Simulation summary

According to r2SCAN meta-GGA, Ga3Al7Se15 (Cc) has a magnetic moment per atom of 0.00 Bohr magnetons per atom. Experiment gives O5V2 (Pmmn) a formation enthalpy of -373 kcal/mol, or -2.31 eV/atom (298 K). According to r2SCAN+rVV10, O5V2 (P4, #75) has an enthalpy of formation of -2.49 eV atom⁻¹. At the r2SCAN+rVV10 level, GaHfSb (Fdd2, #43) shows an average volume per atom of 19.8 Å³/atom. According to r2SCAN+rVV10, Li2BiSbS4 (P2/m) has an average volume per atom of 20.7 Å³/atom. At the r2SCAN with the gap of HSE06, with independent particles level, Ba3Nb6O26Si4 (P31m, #157) shows an extinction coefficient k of the film at 193 nm of 1.27 and a film refractive index at 193 nm of 2.14. According to r2SCAN+rVV10, Ni2S3Te (R-3m, #166) has a volumetric mass density of 5.13 g cm⁻³, a decomposition energy (negative if stable) of 92 meV per atom, an atomization energy per atom of 3.91 eV atom⁻¹ and a DOS at E_F of 0.44 per eV per atom. At the phonons alone in PBEsol, at 300 K, with spin-orbit coupling level, Au5Cs2In8 (P3m1, #156) shows a resistivity due to phonon scattering at 300 K, calculated with spin-orbit interaction of 34.33 μΩ-cm and an electron mean free path at 300 K including spin-orbit coupling of 9.1 nm. According to r2SCAN+rVV10, the (311) surface of In5SnO8 (F-43m) has a specific surface energy of 0.68 J/m². According to r2SCAN+rVV10, calcite-type BInO3 has an enthalpy of formation of -2.34 eV atom⁻¹. According to r2SCAN+rVV10, Nb4S8Zn (F-43m, #216) has an average volume per atom of 19.2 Å³/atom. At the Boltzmann equation in PET-OMat, on a structure that the potential relaxed and DFT didn't level, Dy2O3 (P-3m1) (temperature: 300) shows a relative weight of the Wigner coherence term in κ_lat at 300 K (BTE with an ML interatomic potential) of 7.00 %, a relative contribution of four-phonon processes to the scattering of heat-carrying modes at 300 K, from the Boltzmann transport equation with a machine-learned potential of 14.0 %, a phonon MFP at 50% of cumulative κ_L at 300 K from the Boltzmann transport equation with an MLIP of 8.7 nm, a lattice thermal conductivity κ_a at 300 K (Boltzmann transport, ML potential) of 4.20 W/(m K), a b-axis lattice thermal conductivity at 300 K (machine-learned interatomic potential, phonon BTE) of 4.20 W/(m K) and a lattice thermal conductivity κ_L in the c direction at 300 K from the phonon BTE with a machine learning interatomic potential of 4.16 W/(m K). According to r2SCAN+rVV10, In3Ga4AlSe12S8 (P2) has a volumetric mass density of 4.59 g cm⁻³, a decomposition energy (negative if stable) of 101 meV per atom and an atomization energy per atom of 3.36 eV atom⁻¹. At the r2SCAN meta-GGA level, Cs6H6Sn43 (R32, #155) shows a magnetic moment per atom of 0.00 Bohr magnetons per atom. According to r2SCAN meta-GGA, Er3Li8Na3O10 (C2/c, #15) has a volumetric mass density of 5.18 g cm⁻³ and a decomposition energy (negative if stable) of 14 meV per atom. At the r2SCAN meta-GGA level, TaV5C4 (C2/m) shows a principal plasma energy ratio ħω_p,mid/ħω_p,max of 0.96, a solar absorptance of a flat surface of 43 %, a T_vis (daylight, 10 nm thick film) of 20 %, a LSPR quality factor −ε′/ε″ (λ = 633 nm) of 0.00, a reflectivity at 633 nm of 53 % and a reflectance contrast between polarisations at 633 nm of 5 points. At the r2SCAN meta-GGA level, the (110) surface of AlO6RhSr2 (Fm-3m, #225) shows a work function φ of 5.72 eV. According to r2SCAN meta-GGA, Br3OTa (P42/mnm, #136) (remark: without LO-TO splitting) has a highest optical phonon frequency at Γ of 426 1/cm. According to r2SCAN meta-GGA, B2InMg2 (R-3m, #166) has a magnetic moment per atom of 0.00 Bohr magnetons per atom. According to r2SCAN meta-GGA, La2LuO12V3 (C2/c, #15) has an average volume per atom of 12.7 Å³/atom. According to HSE06 hybrid DFT, CaNiCo2O6 (Cmcm) has a calculated bandgap of 2.85 eV. At the r2SCAN+rVV10 level, Ge2MgSb2Se2 (R-3m, #166) shows a bulk modulus K of 32 GPa. At the r2SCAN+rVV10 level, PbS4Sr3 (I4/mmm, #139) shows an enthalpy of formation of -2.04 eV atom⁻¹. According to GGA-PBEsol, Co3Mn (R-3m, #166) has a mean spin polarisation of the phonon-limited current of 61 %, a phonon-limited current spin polarization P, maximized over direction of 64 %, an absolute value of the average spin polarisation of the phonon-limited current of 61 % and a smallest principal value of the phonon-limited resistivity tensor at 300 K of 12.37 μΩ-cm. At the r2SCAN meta-GGA level, Fe3Rh2 (I4/mmm) shows an enthalpy of formation of -0.21 eV atom⁻¹.